First-principles data

compound; system; method; remark; result
a-GaZnO (Ga:Zn = 1:1); "Ga atom (neighbours O at 1.81, 1.84, 1.84 and 1.87 Å; nearest metal Ga at 3.00 Å; 4.94 Å from the defect) at an O vacancy (charge +1; the missing O was bonded to 2 Ga and 1 Zn; nearest metals Ga at 1.8 Å, Zn at 2.5 Å, Ga at 2.7 Å, Zn at 3.6 Å and Ga at 3.7 Å)"; HSE06 on r2SCAN geometries; "a learned potential made the glass; this form is never the stable one in HSE06"; "Ns↑ − Ns↓ in the atom's PAW sphere 0.003 electrons; p-orbital spin population in the atom's PAW sphere 0.004 electrons; d spin density integrated over the atom's PAW sphere 0.001 electrons"
non-crystalline In–Ga–Zn oxide with [In]:[Ga]:[Zn] = 4:2:3; "In atom (neighbours O at 2.05, 2.12, 2.12, 2.15, 2.19 and 2.61 Å; nearest metal Zn at 3.12 Å; 4.78 Å from the defect) at an O vacancy (charge +1; the missing O was bonded to 2 In and 1 Zn; nearest metals In at 2.0 Å, Zn at 2.1 Å, In at 2.2 Å, Ga at 3.5 Å and In at 3.5 Å)"; LAK on r2SCAN geometries; "a learned potential made the glass; it may ionize in a larger cell; this form is never the stable one in HSE06"; "Ns↑ − Ns↓ in the atom's PAW sphere 0.003 electrons; p-orbital spin population in the atom's PAW sphere 0.001 electrons; d spin density integrated over the atom's PAW sphere 0.000 electrons"
a-InGaO (In:Ga = 1:2); "In atom (neighbours O at 2.07, 2.10, 2.16, 2.21, 2.41 and 2.47 Å; nearest metal Ga at 2.88 Å; 4.02 Å from the defect) at an O vacancy (charge +1; the missing O was bonded to 1 In and 2 Ga; nearest metals Ga at 1.7 Å, In at 2.1 Å, Ga at 2.5 Å, In at 3.1 Å and Ga at 3.6 Å)"; HSE06 on r2SCAN geometries; "a learned potential made the glass; this form is never the stable one in HSE06"; "Ns↑ − Ns↓ in the atom's PAW sphere 0.004 electrons; p-orbital spin population in the atom's PAW sphere 0.001 electrons; d spin density integrated over the atom's PAW sphere 0.000 electrons"
a-GaZnO (Ga:Zn = 5:1); "Ga atom (neighbours O at 1.85, 1.85, 1.86, 1.89 and 2.29 Å; nearest metal Ga at 3.00 Å; 3.01 Å from the defect) at interstitial H (charge 0; as H on metal; nearest metals Ga at 2.0 Å, Ga at 2.4 Å, Ga at 2.9 Å, Ga at 3.0 Å and Ga at 3.0 Å)"; r2SCAN meta-GGA; "a learned potential made the glass; this form is never the stable one in HSE06"; "Ns↑ − Ns↓ in the atom's PAW sphere -0.001 electrons; p-orbital spin population in the atom's PAW sphere -0.001 electrons; d spin density integrated over the atom's PAW sphere 0.001 electrons"
non-crystalline In–Ga–Zn oxide with [In]:[Ga]:[Zn] = 1:1:2; "Zn atom (neighbours O at 1.94, 1.97, 1.98 and 2.07 Å; nearest metal Zn at 2.77 Å; 4.98 Å from the defect) at an O vacancy (charge +1; the missing O was bonded to 1 Ga and 2 Zn; nearest metals Ga at 1.9 Å, Zn at 2.1 Å, Zn at 2.5 Å, Zn at 3.2 Å and Ga at 3.3 Å)"; r2SCAN meta-GGA; "a learned potential made the glass; this form is never the stable one in HSE06"; "Ns↑ − Ns↓ in the atom's PAW sphere 0.002 electrons; p-orbital spin population in the atom's PAW sphere 0.002 electrons; d spin density integrated over the atom's PAW sphere 0.003 electrons"
non-crystalline In–Ga–Zn oxide with [In]:[Ga]:[Zn] = 3:1:2; "In atom (neighbours O at 2.05, 2.11, 2.17, 2.21 and 2.25 Å; nearest metal Zn at 3.09 Å; 4.68 Å from the defect) at an O vacancy (charge +1; the missing O was bonded to 2 In, 1 Ga and 1 Zn; nearest metals In at 1.7 Å, In at 1.9 Å, Ga at 2.2 Å, Zn at 3.0 Å and Ga at 3.4 Å)"; HSE06 on r2SCAN geometries; "a learned potential made the glass; it may ionize in a larger cell; this form is never the stable one in HSE06"; "Ns↑ − Ns↓ in the atom's PAW sphere 0.002 electrons; p-orbital spin population in the atom's PAW sphere 0.000 electrons; d spin density integrated over the atom's PAW sphere 0.000 electrons"
amorphous In-Ga-Zn oxide (In:Ga:Zn = 3:1:1); "In atom (neighbours O at 2.11, 2.16, 2.17, 2.17, 2.22 and 2.35 Å; nearest metal Zn at 2.95 Å; 3.39 Å from the defect) at an O vacancy holding one H (charge 0; as H on metal; the missing O was bonded to 3 In and 1 Ga; nearest metals Ga at 1.6 Å, In at 2.3 Å, In at 2.5 Å, In at 3.6 Å and Ga at 3.8 Å)"; HSE06 on r2SCAN geometries; "a learned potential made the glass; it may ionize in a larger cell; this form is never the stable one in HSE06"; "Ns↑ − Ns↓ in the atom's PAW sphere 0.004 electrons; p-orbital spin population in the atom's PAW sphere 0.004 electrons; d spin density integrated over the atom's PAW sphere 0.002 electrons"
amorphous Ga-Zn oxide (Ga:Zn = 1:2); "Ga atom (neighbours O at 1.83, 1.85 and 1.88 Å; nearest metal Zn at 2.68 Å; 3.48 Å from the defect) with the most spin in its sphere at an O vacancy holding one H (charge 0; as H on metal; the missing O was bonded to 2 Ga and 2 Zn; nearest metals Ga at 1.8 Å, Zn at 2.6 Å, Zn at 2.8 Å, Zn at 3.3 Å and Ga at 3.4 Å)"; LAK on r2SCAN geometries; "a learned potential made the glass; this form is never the stable one in HSE06"; "Ns↑ − Ns↓ in the atom's PAW sphere 0.078 electrons; p-orbital spin population in the atom's PAW sphere 0.103 electrons; d spin density integrated over the atom's PAW sphere 0.011 electrons"
low-density non-crystalline InGaZnO4 (mass density 5.24 g/cm³); "H atom (neighbours Zn at 1.62 Å (which has 4 O), In at 2.23 Å (4 O); nearest O at 2.76 and 2.97 Å) at an O vacancy holding one H (charge 0; as H on metal; the missing O was bonded to 1 In, 1 Ga and 1 Zn; nearest metals Zn at 1.9 Å, In at 2.3 Å, Ga at 3.2 Å, In at 3.7 Å and In at 3.8 Å)"; LAK on r2SCAN geometries; "a learned potential made the glass; it may ionize in a larger cell; this form is never the stable one in HSE06"; Ns↑ − Ns↓ in the atom's PAW sphere 0.007 electrons
non-crystalline In–Ga–Zn oxide with [In]:[Ga]:[Zn] = 2:1:2; "O atom (neighbours Ga at 2.01 Å (which has 5 O), In at 2.09 Å (3 O), In at 2.23 Å (6 O), In at 2.49 Å (6 O); 3.33 Å from the defect) at an O vacancy holding one H (charge 0; as H on metal; the missing O was bonded to 2 In and 1 Ga; nearest metals Ga at 1.6 Å, In at 1.8 Å, In at 3.2 Å, Ga at 3.2 Å and Zn at 3.5 Å)"; LAK on r2SCAN geometries; "a learned potential made the glass; this form is never the stable one in HSE06"; "Ns↑ − Ns↓ in the atom's PAW sphere 0.004 electrons; p-orbital spin population in the atom's PAW sphere 0.051 electrons"
non-crystalline In–Ga–Zn oxide with [In]:[Ga]:[Zn] = 3:2:1; "In atom (neighbours O at 2.10, 2.16, 2.17, 2.19 and 2.22 Å; nearest metal Zn at 2.94 Å; 4.79 Å from the defect) at an O vacancy (charge +1; the missing O was bonded to 3 In and 1 Ga; nearest metals In at 1.6 Å, Ga at 2.0 Å, In at 2.5 Å, In at 2.7 Å and Zn at 3.3 Å)"; HSE06 on r2SCAN geometries; "a learned potential made the glass; it may ionize in a larger cell; this form is never the stable one in HSE06"; "Ns↑ − Ns↓ in the atom's PAW sphere 0.010 electrons; p-orbital spin population in the atom's PAW sphere 0.001 electrons; d spin density integrated over the atom's PAW sphere 0.000 electrons"
amorphous In-Ga oxide (In:Ga = 1:1); "O atom (neighbours Ga at 1.87 Å (which has 5 O), In at 2.09 Å (6 O), In at 2.19 Å (4 O), In at 2.40 Å (6 O); 3.58 Å from the defect) at an O vacancy (charge +1; the missing O was bonded to 2 In and 1 Ga; nearest metals In at 2.0 Å, Ga at 3.1 Å, In at 3.1 Å, Ga at 3.2 Å and Ga at 3.2 Å)"; LAK on r2SCAN geometries; "a learned potential made the glass; this form is never the stable one in HSE06"; "Ns↑ − Ns↓ in the atom's PAW sphere 0.008 electrons; p-orbital spin population in the atom's PAW sphere 0.064 electrons"
non-crystalline In–Ga–Zn oxide with [In]:[Ga]:[Zn] = 2:3:1; "O atom (neighbours Ga at 1.83 Å (which has 4 O), Zn at 1.96 Å (3 O), In at 2.08 Å (6 O); 3.22 Å from the defect) at an O vacancy (charge +1; the missing O was bonded to 1 In, 1 Ga and 2 Zn; nearest metals Zn at 1.9 Å, Zn at 1.9 Å, Ga at 2.0 Å, In at 2.4 Å and In at 3.3 Å)"; LAK on r2SCAN geometries; "a learned potential made the glass; the structure isn't a minimum in HSE06; this form is never the stable one in HSE06"; "Ns↑ − Ns↓ in the atom's PAW sphere 0.006 electrons; p-orbital spin population in the atom's PAW sphere 0.045 electrons"
a-GaZnO (Ga:Zn = 2:1); "Ga atom (neighbours O at 1.82, 1.84 and 1.88 Å; nearest metal Ga at 2.74 Å; 1.58 Å from the defect) with the most spin in its sphere at an O vacancy (charge +1; the missing O was bonded to 3 Ga; nearest metals Ga at 1.6 Å, Ga at 1.9 Å, Ga at 2.1 Å, Zn at 3.2 Å and Ga at 3.2 Å)"; r2SCAN meta-GGA; "a learned potential made the glass; this form is never the stable one in HSE06"; "Ns↑ − Ns↓ in the atom's PAW sphere 0.069 electrons; p-orbital spin population in the atom's PAW sphere 0.079 electrons; d spin density integrated over the atom's PAW sphere 0.012 electrons"
non-crystalline In–Ga–Zn oxide with [In]:[Ga]:[Zn] = 2:1:1; "In atom (neighbours O at 2.07, 2.12, 2.12, 2.16 and 2.20 Å; nearest metal Zn at 3.04 Å; 4.13 Å from the defect) at interstitial H (charge 0; as H on metal; nearest metals Zn at 1.7 Å, In at 2.1 Å, Zn at 2.6 Å, In at 2.8 Å and In at 3.0 Å)"; LAK on r2SCAN geometries; "a learned potential made the glass; the structure isn't a minimum in HSE06; this form is never the stable one in HSE06"; "Ns↑ − Ns↓ in the atom's PAW sphere -0.002 electrons; p-orbital spin population in the atom's PAW sphere -0.002 electrons; d spin density integrated over the atom's PAW sphere 0.001 electrons"
non-crystalline In–Ga–Zn oxide with [In]:[Ga]:[Zn] = 1:2:1; "Ga atom (neighbours O at 1.83, 1.85, 1.85 and 1.85 Å; nearest metal In at 2.99 Å; 2.72 Å from the defect) at interstitial H (charge 0; as H on metal; nearest metals Zn at 1.9 Å, Ga at 2.7 Å, Ga at 3.0 Å, Ga at 3.2 Å and Zn at 3.4 Å)"; HSE06 on r2SCAN geometries; "a learned potential made the glass; the structure isn't a minimum in HSE06; this form is never the stable one in HSE06"; "Ns↑ − Ns↓ in the atom's PAW sphere -0.001 electrons; p-orbital spin population in the atom's PAW sphere -0.002 electrons; d spin density integrated over the atom's PAW sphere 0.001 electrons"
non-crystalline In–Ga–Zn oxide with [In]:[Ga]:[Zn] = 10:1:1; "In atom (neighbours O at 2.10, 2.11, 2.12, 2.20, 2.30 and 2.39 Å; nearest metal In at 3.15 Å; 5.21 Å from the defect) at an O vacancy (charge +1; the missing O was bonded to 3 In; nearest metals In at 1.7 Å, In at 2.1 Å, In at 2.7 Å, In at 3.0 Å and In at 3.5 Å)"; LAK on r2SCAN geometries; "a learned potential made the glass; the structure isn't a minimum in HSE06; this form is never the stable one in HSE06"; "Ns↑ − Ns↓ in the atom's PAW sphere 0.002 electrons; p-orbital spin population in the atom's PAW sphere 0.002 electrons; d spin density integrated over the atom's PAW sphere 0.001 electrons"
a-GaZnO (Ga:Zn = 1:5); "Zn atom (neighbours O at 1.93, 2.06 and 2.10 Å; nearest metal Zn at 2.90 Å; 1.84 Å from the defect) with the most spin in its sphere at an O vacancy (charge +1; the missing O was bonded to 4 Zn; nearest metals Zn at 1.8 Å, Zn at 2.3 Å, Zn at 2.5 Å, Zn at 2.7 Å and Zn at 3.1 Å)"; r2SCAN meta-GGA; "a learned potential made the glass; it may ionize in a larger cell; this form is never the stable one in HSE06"; "Ns↑ − Ns↓ in the atom's PAW sphere 0.116 electrons; p-orbital spin population in the atom's PAW sphere 0.061 electrons; d spin density integrated over the atom's PAW sphere -0.009 electrons"
amorphous-phase Ga2O3; "Ga atom (neighbours O at 1.90, 1.92, 1.93, 2.05 and 2.12 Å; nearest metal Ga at 2.90 Å; 3.71 Å from the defect) at an O vacancy (charge +1; the missing O was bonded to 3 Ga; nearest metals Ga at 1.7 Å, Ga at 2.0 Å, Ga at 2.3 Å, Ga at 3.3 Å and Ga at 3.3 Å)"; LAK on r2SCAN geometries; "a learned potential made the glass; this form is never the stable one in HSE06"; "Ns↑ − Ns↓ in the atom's PAW sphere 0.004 electrons; p-orbital spin population in the atom's PAW sphere 0.002 electrons; d spin density integrated over the atom's PAW sphere 0.000 electrons"
amorphous In-Ga-Zn oxide (In:Ga:Zn = 1:1:4); "Zn atom (neighbours O at 1.93, 1.98 and 2.02 Å; nearest metal Zn at 2.93 Å; 1.89 Å from the defect) with the most spin in its sphere at an O vacancy (charge +1; the missing O was bonded to 4 Zn; nearest metals Zn at 1.9 Å, Zn at 1.9 Å, Zn at 2.7 Å, Zn at 2.7 Å and Zn at 3.4 Å)"; LAK on r2SCAN geometries; "a learned potential made the glass; it may ionize in a larger cell; this form is never the stable one in HSE06"; "Ns↑ − Ns↓ in the atom's PAW sphere 0.090 electrons; p-orbital spin population in the atom's PAW sphere 0.069 electrons; d spin density integrated over the atom's PAW sphere -0.008 electrons"
a-InZnO (In:Zn = 1:3); "O atom (neighbours Zn at 1.93 Å (which has 4 O), Zn at 2.02 Å (4 O), Zn at 2.04 Å (4 O), Zn at 2.20 Å (4 O); H at 2.30 Å; 2.3 Å from the defect) with the most spin in its sphere at an O vacancy holding two H (charge +1; as two H on metals; the missing O was bonded to 4 Zn; nearest metals Zn at 1.7 Å, Zn at 2.0 Å, Zn at 2.5 Å, Zn at 3.2 Å and Zn at 3.5 Å)"; HSE06 on r2SCAN geometries; "a learned potential made the glass; the structure isn't a minimum in HSE06; this form is never the stable one in HSE06"; "Ns↑ − Ns↓ in the atom's PAW sphere 0.006 electrons; p-orbital spin population in the atom's PAW sphere 0.254 electrons"
non-crystalline In–Ga–Zn oxide with [In]:[Ga]:[Zn] = 4:1:1; "O atom (neighbours In at 2.15 Å (which has 5 O), In at 2.18 Å (5 O), Zn at 2.20 Å (5 O), In at 2.34 Å (6 O); 6.32 Å from the defect) at an O vacancy holding one H (charge 0; as H on metal; the missing O was bonded to 3 In and 1 Zn; nearest metals Zn at 1.6 Å, In at 2.1 Å, In at 2.2 Å, In at 3.6 Å and In at 3.6 Å)"; LAK on r2SCAN geometries; "a learned potential made the glass; this form is never the stable one in HSE06"; "Ns↑ − Ns↓ in the atom's PAW sphere 0.006 electrons; p-orbital spin population in the atom's PAW sphere 0.089 electrons"
a-InZnO (In:Zn = 5:1); "H atom (neighbours Zn at 1.72 Å (which has 3 O), In at 2.10 Å (5 O); nearest O at 2.60 and 2.63 Å; H at 1.74 Å) with the most spin in its sphere at an O vacancy holding two H (charge +1; as two H on metals; the missing O was bonded to 4 In and 1 Zn; nearest metals Zn at 1.9 Å, In at 2.4 Å, In at 2.6 Å, In at 2.8 Å and In at 2.8 Å)"; HSE06 on r2SCAN geometries; "a learned potential made the glass; the structure isn't a minimum in HSE06; this form is never the stable one in HSE06"; Ns↑ − Ns↓ in the atom's PAW sphere 0.172 electrons
amorphous In-Ga-Zn oxide (In:Ga:Zn = 5:1:6); "Zn atom (neighbours O at 1.90, 1.93 and 1.96 Å; nearest metal Zn at 2.97 Å; 1.92 Å from the defect) with the most spin in its sphere at an O vacancy (charge +1; the missing O was bonded to 4 Zn; nearest metals Zn at 1.8 Å, Zn at 1.8 Å, Zn at 1.9 Å, Zn at 2.1 Å and Ga at 3.4 Å)"; LAK on r2SCAN geometries; "a learned potential made the glass; it may ionize in a larger cell; this form is never the stable one in HSE06"; "Ns↑ − Ns↓ in the atom's PAW sphere 0.032 electrons; p-orbital spin population in the atom's PAW sphere 0.041 electrons; d spin density integrated over the atom's PAW sphere 0.012 electrons"
amorphous In-Zn oxide (In:Zn = 1:2); "In atom (neighbours O at 2.11, 2.15, 2.17, 2.19 and 2.20 Å; H at 2.39 Å; nearest metal In at 3.28 Å; 2.39 Å from the defect) at interstitial H (charge 0; as H on metal; nearest metals Zn at 1.7 Å, In at 2.4 Å, Zn at 2.8 Å, In at 2.9 Å and Zn at 3.1 Å)"; r2SCAN meta-GGA; "a learned potential made the glass; the structure isn't a minimum in HSE06; this form is never the stable one in HSE06"; "Ns↑ − Ns↓ in the atom's PAW sphere -0.003 electrons; p-orbital spin population in the atom's PAW sphere 0.000 electrons; d spin density integrated over the atom's PAW sphere 0.005 electrons"
a-InGaO (In:Ga = 1:5); "H atom (neighbours Ga at 1.57 Å (which has 3 O), Ga at 1.76 Å (4 O); nearest O at 2.29 and 2.52 Å) at an O vacancy holding one H (charge 0; as H on metal; the missing O was bonded to 3 Ga; nearest metals Ga at 1.7 Å, Ga at 1.8 Å, Ga at 2.2 Å, Ga at 3.4 Å and Ga at 3.5 Å)"; r2SCAN meta-GGA; "a learned potential made the glass; it may ionize in a larger cell; this form is never the stable one in HSE06"; Ns↑ − Ns↓ in the atom's PAW sphere 0.004 electrons
a-InZnO (In:Zn = 2:1); "In atom (neighbours O at 2.10, 2.12, 2.16, 2.18 and 2.41 Å; nearest metal In at 3.27 Å; 3.98 Å from the defect) at an O vacancy (charge +1; the missing O was bonded to 4 In; nearest metals In at 1.7 Å, In at 2.4 Å, In at 2.5 Å, In at 2.8 Å and Zn at 3.6 Å)"; r2SCAN meta-GGA; "a learned potential made the glass; it may ionize in a larger cell; this form is never the stable one in HSE06"; "Ns↑ − Ns↓ in the atom's PAW sphere 0.004 electrons; p-orbital spin population in the atom's PAW sphere 0.001 electrons; d spin density integrated over the atom's PAW sphere 0.002 electrons"